Relaxed structures from a DFT study of these cases:
- Al on Ga's site with added H near the interface of amorphous SiO2 on β-Ga2O3(-201)
- Al on Ga's site near the interface of amorphous SiO2 on β-Ga2O3(-201)

They can include metastable forms and reference structures, such as a clean host or a free molecule. Learned potentials proposed many of the starting structures, and made any amorphous part.

A periodic cell (AlGa59HO156Si33, charge +3), relaxed in r2SCAN:
250
Lattice="10.5862 0 0 0.3246 10.5813 0 0 0 27.0751" pbc="T T T"
Ga 4.115 6.796 0.285
Ga 8.015 0.573 0.352
Ga 10.287 2.872 0.602
Ga 1.78 4.745 0.663
O 9.793 1.097 0.842
O 3.527 5.144 0.878
O 5.837 7.144 0.889
O 8.077 9.375 0.885
O 8.999 6.529 1.057
O 2.075 0.322 1.221
O 1.429 3.03 1.153
Ga 6.399 8.813 1.243
O 10.789 8.866 1.258
O 6.976 1.614 1.417
O 3.059 7.972 1.373
O 4.134 2.367 1.467
O 6.321 4.468 1.457
O 5.163 10.085 1.492
O 9.111 3.832 1.583
O 0.872 5.938 1.71
Ga 4.581 4.073 2.2
Ga 9.059 8.43 2.243
Ga 0.171 0.067 2.254
Ga 5.337 1.192 2.296
Ga 7.469 3.222 2.274
Ga 6.609 6.096 2.322
Ga 2.494 2.078 2.393
Ga 1.498 7.532 2.4
Ga 3.542 9.588 2.363
Ga 9.726 5.436 2.515
O 7.219 7.978 2.958
O 0.811 1.493 3.333
O 1.732 9.294 3.316
O 9.547 10.03 3.257
O 3.51 0.716 3.43
O 5.81 2.86 3.437
O 3.019 3.646 3.429
O 7.991 5.304 3.449
O 5.116 5.661 3.408
O 10.077 7.27 3.406
O 6.357 0.108 3.649
O 8.53 2.288 3.682
O 4.527 8.546 3.684
O 10.719 4.389 3.782
O 2.322 6.548 3.818
Ga 8.046 0.593 4.111
Ga 10.246 2.67 4.161
Ga 1.868 4.81 4.19
Ga 4.062 6.866 4.229
Ga 6.206 9.028 4.197
Ga 3.437 0.916 5.249
Ga 5.629 3.06 5.223
Ga 9.994 7.287 5.247
Ga 1.591 9.394 5.18
Ga 7.827 5.176 5.268
O 5.095 1.41 5.883
O 7.29 3.54 5.917
O 9.48 5.657 5.948
O 1.054 7.777 5.904
O 3.235 9.842 5.882
O 0.103 0.002 6.011
O 7.91 0.686 6.027
O 2.288 2.119 6.049
O 6.642 6.362 6.041
O 8.781 8.469 5.986
O 10.106 2.8 6.066
O 4.498 4.231 6.091
O 1.726 4.911 6.09
O 3.904 7.023 6.107
O 6.051 9.132 6.051
Ga 6.132 0.332 7.03
Ga 0.722 1.548 7.017
Ga 2.931 3.647 7.04
Ga 7.257 7.879 7.024
Ga 9.433 10.021 6.957
Ga 8.338 2.43 7.058
Ga 10.546 4.525 7.074
Ga 5.105 5.765 7.062
Ga 2.141 6.648 7.052
Ga 4.286 8.779 7.082
O 7.647 9.627 8.017
O 9.522 1.197 8.078
O 1.147 3.285 8.1
O 3.348 5.412 8.113
O 5.529 7.535 8.092
O 2.741 8.183 8.142
O 4.934 10.321 8.137
O 6.801 1.808 8.182
O 8.981 3.936 8.202
O 0.61 6.042 8.154
O 1.711 0.506 8.314
O 10.386 8.954 8.271
O 3.923 2.621 8.362
O 6.107 4.75 8.405
O 8.258 6.839 8.386
Ga 1.513 9.398 8.725
Ga 9.998 7.243 8.766
Ga 3.41 0.931 8.871
Ga 5.627 3.04 8.877
Ga 7.81 5.138 8.918
Ga 7.51 9.762 9.799
Ga 9.331 1.397 9.91
Ga 1.027 3.35 9.931
Ga 3.205 5.508 9.931
Ga 5.423 7.638 9.91
O 9.159 10.28 10.422
O 0.432 1.746 10.578
O 2.648 3.892 10.604
O 4.843 6.042 10.609
O 7.098 8.079 10.583
O 1.328 9.383 10.617
O 3.214 1.12 10.728
O 9.898 7.272 10.696
O 4.36 8.908 10.666
O 5.557 3.213 10.766
O 10.406 4.504 10.8
O 2.072 6.743 10.756
O 7.644 5.354 10.911
O 8.193 2.466 10.96
O 6.22 0.129 11.069
Ga 2.775 8.407 11.429
Al 8.262 7.065 11.523
Ga 10.268 9.261 11.546
Ga 0.549 6.038 11.598
Ga 8.889 3.977 11.829
Ga 5.795 4.862 11.751
Ga 1.5 0.739 11.876
Ga 6.536 1.955 11.942
Ga 3.609 2.789 11.908
Ga 4.638 10.508 11.915
O 8.762 8.627 12.506
Ga 7.341 9.768 12.648
O 2.939 9.951 12.586
O 10.45 0.135 12.676
O 4.837 1.587 12.71
O 4.228 4.404 12.784
O 9.271 5.744 12.841
O 2 2.296 12.902
O 1.412 5.132 13.013
O 0.687 7.829 13.019
O 6.905 3.68 13.104
O 3.272 7.34 13.105
O 7.547 0.838 13.232
O 5.939 6.334 13.161
O 7.226 7.011 13.246
H 1.682 7.761 13.178
O 5.662 9.382 13.217
O 9.716 2.969 13.285
Ga 9.283 1.203 13.547
Ga 3.099 5.563 13.572
Ga 0.859 3.487 13.71
Ga 4.88 7.894 13.81
Si 8.46 6.232 14.175
Si 10.82 7.924 14.646
Si 6.831 3.812 14.766
O 9.307 7.385 14.922
O 0.648 9.412 15.028
O 7.778 5.124 15.083
O 1.237 6.869 15.275
O 5.372 4.041 15.431
O 0.642 4.138 15.408
O 9.278 0.636 15.497
O 7.482 2.507 15.457
O 4.798 7.317 15.474
O 3.023 5.247 15.568
Si 1.361 5.43 16.007
Si 0.441 10.535 16.18
O 1.166 1.161 16.342
Si 8.023 1.332 16.415
O 3.112 2.918 16.409
Si 4.082 4.197 16.389
O 3.893 9.451 16.846
O 6.877 0.337 16.918
Si 4.836 8.113 16.853
O 6.394 8.506 17.125
Si 2.109 2.07 17.361
O 0.907 5.717 17.493
O 0.321 9.658 17.496
O 8.909 1.801 17.654
O 4.41 4.693 17.88
Si 6.758 9.788 18.046
O 4.226 7.238 18.073
O 3.124 1.165 18.2
O 8.058 4.157 18.195
Si 3.8 10.191 18.31
O 1.255 2.961 18.394
O 6.443 6.148 18.794
Si 10.741 6.239 18.849
O 9.127 6.421 18.754
O 5.354 10.114 18.84
Si 8.43 2.744 18.885
Si 4.838 5.963 18.854
Si 0.925 9.254 18.973
O 7.996 9.498 19.036
Si 7.86 5.474 19.133
O 2.505 9.575 19.085
O 0.769 7.672 19.21
O 7.074 2.138 19.522
Si 0.596 3.45 19.82
O 9.686 2.827 19.884
O 0.506 5.069 19.888
O 10.506 10.1 19.917
Si 8.955 9.766 20.336
O 4.272 5.892 20.353
O 7.831 4.965 20.656
Si 6.878 1.544 21.041
O 1.411 3 21.104
O 7.996 0.399 21.157
O 5.39 0.948 21.194
O 9.084 8.498 21.326
O 3.258 10.317 21.719
Si 7.248 4.337 22.046
Si 4.351 5.588 21.976
O 7.284 2.721 22.057
Si 4.108 0.816 22.178
O 5.686 4.706 22.191
O 3.517 2.292 22.342
Si 2.308 3.335 22.415
O 2.983 4.802 22.359
O 0.874 8.782 22.542
Si 9.819 8.616 22.784
Si 2.141 9.784 22.837
O 4.497 6.885 22.936
O 8.238 4.889 23.181
O 1.164 0.578 23.353
O 9.255 9.969 23.49
O 4.657 0.394 23.633
O 9.33 7.302 23.591
O 1.391 3.117 23.756
O 3.07 9.185 24.011
Si 8.254 6.196 24.137
O 6.724 6.644 24.241
Si 0.854 1.732 24.415
Si 5.202 7.143 24.411
O 9.855 1.601 24.73
Si 4.407 9.877 24.653
O 5.477 8.705 24.809
Si 8.963 0.218 24.874
O 8.696 5.773 25.618
O 4.263 6.552 25.574
O 7.638 0.667 25.652
O 1.567 1.454 25.864
O 9.938 9.696 25.902
O 4.051 10.567 26.079
O 0.243 7.211 26.299
O 1.82 9.367 26.326
Si 2.232 0.19 26.65
O 10.725 4.617 26.699
Si 9.793 6.024 26.746
Si 0.384 8.766 26.671

A periodic cell (AlGa59HO156Si33, charge +3), relaxed in r2SCAN:
250
Lattice="10.5862 0 0 0.3246 10.5813 0 0 0 27.0751" pbc="T T T"
Ga 8.012 0.591 0.335
Ga 4.111 6.8 0.275
Ga 10.286 2.888 0.596
Ga 1.778 4.757 0.664
O 9.788 1.114 0.833
O 3.522 5.158 0.89
O 5.83 7.156 0.881
O 8.074 9.394 0.875
O 8.999 6.548 1.057
O 2.073 0.343 1.203
O 1.425 3.045 1.157
Ga 6.394 8.828 1.2
O 10.786 8.883 1.251
O 6.975 1.639 1.398
O 3.047 7.985 1.352
O 4.132 2.386 1.46
O 6.321 4.489 1.457
O 5.161 10.099 1.482
O 9.113 3.849 1.584
O 0.865 5.949 1.712
Ga 0.162 0.079 2.248
Ga 4.582 4.089 2.203
Ga 9.052 8.441 2.234
Ga 5.338 1.212 2.277
Ga 7.469 3.239 2.27
Ga 6.605 6.118 2.322
Ga 3.528 9.607 2.339
Ga 2.493 2.09 2.387
Ga 1.494 7.545 2.394
Ga 9.724 5.449 2.517
O 7.209 7.998 2.945
O 9.538 10.042 3.25
O 0.809 1.502 3.326
O 1.723 9.306 3.309
O 3.505 0.729 3.422
O 5.808 2.883 3.433
O 3.017 3.653 3.432
O 5.115 5.679 3.41
O 10.068 7.282 3.406
O 7.99 5.324 3.452
O 6.356 0.146 3.63
O 8.532 2.302 3.678
O 4.501 8.56 3.661
O 10.71 4.405 3.799
O 2.316 6.555 3.811
Ga 8.047 0.608 4.11
Ga 6.175 9.071 4.139
Ga 10.249 2.676 4.162
Ga 1.868 4.818 4.192
Ga 4.053 6.881 4.225
Ga 3.422 0.938 5.241
Ga 5.618 3.083 5.221
Ga 9.994 7.287 5.246
Ga 1.578 9.405 5.178
Ga 7.824 5.179 5.267
O 5.084 1.429 5.874
O 7.289 3.544 5.914
O 1.051 7.78 5.899
O 3.224 9.86 5.868
O 0.092 0.012 6.009
O 7.909 0.695 6.025
O 9.46 5.677 5.984
O 6.636 6.374 6.036
O 8.784 8.477 5.987
O 6.021 9.179 6.001
O 2.277 2.128 6.063
O 10.112 2.793 6.067
O 4.481 4.248 6.09
O 1.723 4.919 6.093
O 3.892 7.04 6.1
Ga 7.194 7.952 6.902
Ga 6.117 0.362 7.028
Ga 0.725 1.54 7.044
Ga 8.344 2.414 7.045
Ga 9.442 10.028 6.977
Ga 2.924 3.654 7.062
Ga 10.563 4.512 7.056
Ga 5.085 5.783 7.067
Ga 2.141 6.661 7.057
Ga 4.251 8.805 7.078
O 7.644 9.633 7.995
O 9.516 1.186 8.096
O 1.147 3.296 8.126
O 3.343 5.431 8.128
O 0.605 6.033 8.148
O 5.514 7.567 8.07
O 2.733 8.194 8.146
O 4.929 10.329 8.139
O 6.794 1.815 8.186
O 9.008 3.92 8.171
O 1.711 0.492 8.328
O 10.41 8.949 8.282
O 3.918 2.614 8.361
O 6.109 4.736 8.354
O 8.235 6.842 8.407
Ga 10.067 7.25 8.812
Ga 1.531 9.396 8.832
Ga 3.401 0.933 8.903
Ga 5.609 3.044 8.884
Ga 7.806 5.023 8.915
H 7.741 7.356 9.171
Ga 7.519 9.821 9.788
Ga 9.355 1.374 9.948
Ga 5.31 7.719 9.901
Ga 1.022 3.409 9.974
Ga 3.205 5.547 9.963
O 7.149 8.004 10.288
O 9.171 10.255 10.448
O 0.441 1.784 10.588
O 2.677 3.908 10.603
O 4.884 6.053 10.561
O 3.206 1.128 10.747
O 9.813 7.274 10.674
O 1.322 9.417 10.694
O 5.58 3.246 10.764
O 7.678 5.287 10.784
O 2.08 6.788 10.768
O 4.285 8.93 10.755
O 10.429 4.575 10.876
O 8.209 2.476 10.964
O 6.208 0.115 11.074
Al 8.158 7.018 11.532
Ga 10.228 9.185 11.644
Ga 0.56 6.162 11.671
Ga 2.706 8.396 11.686
Ga 8.882 4.014 11.842
Ga 5.812 4.9 11.758
Ga 1.47 0.731 11.88
Ga 6.541 1.997 11.935
Ga 3.605 2.835 11.943
Ga 4.595 10.534 11.953
O 6.537 6.713 12.547
O 8.558 8.575 12.48
O 10.397 0.154 12.677
O 4.848 1.629 12.701
Ga 7.314 9.855 12.694
O 2.92 10.012 12.688
O 4.271 4.468 12.805
O 9.007 5.844 12.836
O 0.58 7.849 12.831
O 2 2.311 12.895
O 1.461 5.151 12.996
O 3.595 7.309 13.048
O 6.935 3.757 13.134
O 7.555 0.912 13.224
O 9.729 3.022 13.295
O 5.656 9.509 13.314
Ga 9.292 1.258 13.566
Ga 3.126 5.648 13.608
Ga 0.888 3.522 13.7
Ga 5.035 7.976 13.942
O 6.9 6.953 13.959
Si 8.443 6.263 14.314
Si 0.366 7.896 14.461
Si 6.931 3.81 14.815
O 9.456 7.351 14.936
O 0.741 9.374 14.96
O 1.395 6.837 15.078
O 7.997 5.005 15.201
O 7.503 2.439 15.449
O 0.696 4.145 15.408
O 9.318 0.594 15.479
O 5.471 4.092 15.468
O 4.697 7.289 15.528
O 3.074 5.215 15.588
Si 1.408 5.466 15.954
Si 0.513 10.485 16.109
O 1.214 1.141 16.276
Si 8.066 1.278 16.412
O 3.212 2.861 16.364
Si 4.139 4.174 16.388
O 6.916 0.283 16.911
Si 4.784 8.084 16.905
O 3.854 9.427 16.889
O 6.353 8.48 17.124
Si 2.148 2.059 17.295
O 0.879 5.861 17.39
O 0.386 9.65 17.454
O 8.94 1.776 17.645
O 4.419 4.657 17.898
Si 6.752 9.758 18.041
O 4.205 7.208 18.133
O 3.114 1.162 18.202
O 8.091 4.144 18.197
O 1.291 2.988 18.3
Si 3.791 10.194 18.339
O 9.122 6.426 18.748
O 6.448 6.119 18.789
Si 10.741 6.272 18.795
O 5.356 10.116 18.839
Si 8.477 2.729 18.872
Si 4.846 5.922 18.873
Si 0.927 9.267 18.957
O 7.978 9.45 19.038
Si 7.873 5.459 19.131
O 2.502 9.587 19.132
O 0.757 7.692 19.219
O 7.122 2.127 19.518
Si 0.654 3.459 19.743
O 0.554 5.075 19.786
O 9.75 2.824 19.851
O 10.478 10.113 19.873
Si 8.946 9.745 20.322
O 4.299 5.846 20.377
O 7.841 4.96 20.659
Si 6.893 1.542 21.032
O 1.496 3.027 21.023
O 7.97 0.36 21.157
O 5.382 0.996 21.176
O 9.105 8.482 21.314
O 3.271 10.325 21.718
Si 4.374 5.569 22
O 7.319 2.71 22.052
Si 7.27 4.326 22.051
Si 4.124 0.817 22.181
O 5.707 4.686 22.226
O 3.507 2.274 22.41
Si 2.311 3.334 22.394
O 3.002 4.794 22.388
O 0.889 8.78 22.53
Si 9.836 8.607 22.771
Si 2.153 9.783 22.83
O 4.517 6.879 22.944
O 8.254 4.885 23.189
O 1.166 0.568 23.356
O 9.26 9.955 23.48
O 4.711 0.346 23.608
O 9.356 7.295 23.585
O 1.336 3.121 23.696
O 3.084 9.182 24.003
Si 8.27 6.2 24.132
O 6.746 6.668 24.234
Si 0.833 1.741 24.388
Si 5.215 7.134 24.422
Si 4.417 9.875 24.65
O 9.838 1.598 24.706
Si 8.953 0.213 24.858
O 5.461 8.69 24.871
O 7.626 0.663 25.635
O 8.701 5.787 25.621
O 4.279 6.512 25.573
O 1.548 1.489 25.847
O 9.925 9.702 25.899
O 3.715 0.028 26.05
O 0.253 7.224 26.302
O 1.812 9.398 26.308
Si 2.222 0.224 26.627
O 10.726 4.631 26.699
Si 9.797 6.041 26.747
Si 0.384 8.784 26.663

A periodic cell (AlGa59HO156Si33, charge +2, net moment 1 μB), relaxed in r2SCAN:
250
Lattice="10.5862 0 0 0.3246 10.5813 0 0 0 27.0751" pbc="T T T"
Ga 8 0.604 0.343
Ga 4.097 6.822 0.279
Ga 10.272 2.898 0.615
Ga 1.764 4.769 0.675
O 9.781 1.12 0.833
O 3.512 5.171 0.876
O 5.818 7.172 0.883
O 8.059 9.406 0.88
O 1.421 3.047 1.144
O 8.977 6.548 1.051
O 2.068 0.344 1.204
Ga 6.38 8.841 1.236
O 10.768 8.892 1.254
O 6.958 1.652 1.4
O 3.034 8 1.361
O 4.121 2.396 1.468
O 6.306 4.496 1.46
O 5.147 10.114 1.497
O 9.093 3.861 1.587
O 0.847 5.967 1.709
Ga 4.567 4.101 2.21
Ga 9.038 8.459 2.247
Ga 0.151 0.088 2.258
Ga 5.327 1.225 2.297
Ga 7.453 3.248 2.286
Ga 6.591 6.125 2.324
Ga 2.481 2.101 2.395
Ga 1.484 7.554 2.407
Ga 3.517 9.619 2.362
Ga 9.706 5.463 2.524
O 7.195 8.011 2.952
O 0.795 1.519 3.322
O 1.708 9.319 3.317
O 9.526 10.055 3.257
O 3.49 0.744 3.435
O 5.794 2.893 3.443
O 2.997 3.672 3.425
O 5.096 5.691 3.405
O 10.047 7.292 3.412
O 7.97 5.331 3.455
O 6.354 0.146 3.631
O 8.527 2.302 3.674
O 4.501 8.563 3.664
O 10.702 4.409 3.787
O 2.31 6.558 3.806
Ga 8.037 0.616 4.139
Ga 10.237 2.686 4.183
Ga 1.852 4.827 4.211
Ga 4.043 6.888 4.243
Ga 6.167 9.079 4.17
Ga 5.602 3.094 5.238
Ga 1.558 9.422 5.197
Ga 3.406 0.951 5.263
Ga 7.803 5.196 5.28
Ga 9.969 7.307 5.261
O 5.077 1.433 5.871
O 7.281 3.55 5.902
O 1.038 7.786 5.884
O 3.215 9.864 5.862
O 0.07 0.029 6.018
O 7.894 0.708 6.042
O 9.446 5.685 5.973
O 6.616 6.394 6.039
O 8.76 8.495 5.997
O 6.01 9.19 6.019
O 2.257 2.146 6.071
O 10.097 2.808 6.076
O 4.461 4.264 6.09
O 1.699 4.929 6.099
O 3.876 7.049 6.106
Ga 7.178 7.962 6.941
Ga 9.424 10.041 7.009
Ga 6.099 0.379 7.059
Ga 0.707 1.557 7.072
Ga 8.321 2.434 7.069
Ga 2.906 3.67 7.085
Ga 10.54 4.529 7.076
Ga 5.069 5.795 7.088
Ga 2.115 6.674 7.068
Ga 4.234 8.817 7.097
O 7.627 9.652 8.022
O 9.502 1.207 8.107
O 1.123 3.312 8.144
O 3.311 5.434 8.123
O 0.572 6.056 8.145
O 5.495 7.579 8.08
O 2.709 8.206 8.135
O 4.904 10.349 8.135
O 6.772 1.843 8.19
O 8.984 3.945 8.17
O 1.706 0.495 8.329
O 6.111 4.739 8.344
O 10.407 8.945 8.276
O 3.91 2.62 8.363
O 8.213 6.862 8.432
Ga 3.388 0.944 8.936
Ga 5.589 3.067 8.921
Ga 10.046 7.262 8.863
Ga 1.519 9.403 8.855
Ga 7.794 5.042 8.956
H 7.719 7.372 9.219
Ga 7.513 9.822 9.831
Ga 5.285 7.722 9.927
Ga 9.339 1.391 9.972
Ga 0.993 3.424 10.005
Ga 3.153 5.558 9.967
O 7.124 8.009 10.306
O 9.184 10.259 10.425
O 4.849 6.034 10.497
O 0.436 1.783 10.586
O 2.659 3.909 10.603
O 2.027 6.801 10.74
O 9.774 7.281 10.708
O 4.249 8.957 10.723
O 1.309 9.421 10.701
O 3.207 1.143 10.767
O 5.562 3.273 10.79
O 7.668 5.292 10.81
O 10.393 4.577 10.906
O 8.203 2.488 10.984
O 6.211 0.144 11.091
Al 8.066 7.021 11.634
Ga 10.216 9.186 11.649
Ga 0.523 6.175 11.687
Ga 2.704 8.394 11.714
Ga 5.772 4.959 11.788
Ga 1.466 0.739 11.886
Ga 8.831 4.046 11.903
Ga 6.529 2.007 11.953
Ga 3.602 2.85 11.967
Ga 4.588 10.521 12.005
O 6.409 6.656 12.541
O 8.562 8.618 12.465
O 10.391 0.159 12.679
O 4.839 1.634 12.726
O 2.895 10.028 12.691
O 4.245 4.48 12.829
O 0.627 7.856 12.834
Ga 7.296 9.862 12.758
O 1.988 2.322 12.9
O 8.978 5.904 12.89
O 1.461 5.167 12.99
O 3.65 7.31 12.977
O 6.962 3.729 13.131
O 7.55 0.922 13.253
O 9.73 3.034 13.317
O 5.632 9.461 13.283
Ga 9.291 1.269 13.559
Ga 3.119 5.715 13.627
Ga 0.889 3.548 13.697
Ga 5.327 7.73 13.759
Si 8.478 6.361 14.412
O 7.225 7.408 14.399
Si 0.505 7.872 14.47
Si 6.977 3.805 14.809
O 1.605 6.839 15.043
O 9.694 7.238 15.038
O 0.837 9.366 14.954
O 7.996 5.021 15.178
O 0.73 4.172 15.41
O 4.708 7.249 15.386
O 9.34 0.552 15.474
O 7.564 2.437 15.454
O 5.511 4.032 15.474
O 3.127 5.155 15.623
Si 1.483 5.472 15.947
Si 0.543 10.462 16.093
O 1.221 1.133 16.274
Si 8.083 1.241 16.392
O 3.263 2.794 16.381
Si 4.185 4.112 16.393
Si 4.795 8.028 16.761
O 3.867 9.38 16.829
O 6.923 0.248 16.873
O 6.354 8.435 17.066
Si 2.173 2.017 17.294
O 0.92 5.911 17.359
O 0.41 9.621 17.437
O 8.932 1.722 17.652
O 4.47 4.585 17.911
O 4.218 7.144 18.002
Si 6.755 9.704 17.985
O 3.097 1.086 18.207
O 8.086 4.12 18.159
O 1.32 2.96 18.296
Si 3.806 10.117 18.288
O 9.126 6.404 18.693
Si 8.463 2.709 18.844
Si 4.856 5.909 18.818
O 6.459 6.116 18.782
Si 10.745 6.263 18.755
O 5.369 10.063 18.799
Si 0.945 9.234 18.937
O 7.986 9.424 19
Si 7.881 5.441 19.089
O 2.531 9.498 19.104
O 0.733 7.672 19.239
O 7.098 2.138 19.502
Si 0.644 3.441 19.713
O 0.549 5.055 19.736
O 9.739 2.81 19.819
O 10.499 10.094 19.849
O 4.29 5.887 20.326
Si 8.957 9.738 20.277
O 7.874 4.941 20.622
Si 6.896 1.531 21.007
O 1.449 3.027 21.023
O 8.002 0.373 21.104
O 5.406 0.936 21.181
O 9.093 8.495 21.302
O 3.269 10.301 21.705
Si 4.373 5.58 21.941
O 7.306 2.705 22.033
Si 7.275 4.324 22.008
Si 4.117 0.807 22.152
O 5.713 4.701 22.154
O 3.518 2.28 22.303
O 3.007 4.793 22.336
Si 2.316 3.333 22.356
O 0.87 8.781 22.531
Si 9.813 8.623 22.761
Si 2.143 9.777 22.817
O 4.506 6.87 22.918
O 8.245 4.891 23.159
O 1.169 0.574 23.326
O 9.25 9.976 23.476
O 4.647 0.399 23.622
O 9.316 7.314 23.576
O 1.385 3.113 23.692
O 3.065 9.179 23.999
Si 8.252 6.195 24.119
O 6.719 6.628 24.241
Si 0.863 1.736 24.379
Si 5.199 7.139 24.395
Si 4.403 9.873 24.634
O 9.867 1.602 24.708
O 5.481 8.706 24.774
Si 8.961 0.229 24.858
O 7.64 0.696 25.636
O 8.7 5.779 25.602
O 4.254 6.572 25.567
O 1.59 1.468 25.826
O 9.915 9.705 25.894
O 4.049 10.549 26.069
O 0.23 7.229 26.3
O 1.798 9.39 26.312
Si 2.229 0.203 26.634
O 10.713 4.636 26.705
Si 9.778 6.042 26.746
Si 0.367 8.786 26.669
